First-principles data

| Compound | Space group | Theory | N(E) within ~0.2 eV of EF [states/eV per atom] |
|---|---|---|---|
| Zr2W2C3 | R-3m | HSE06 | 0.277 |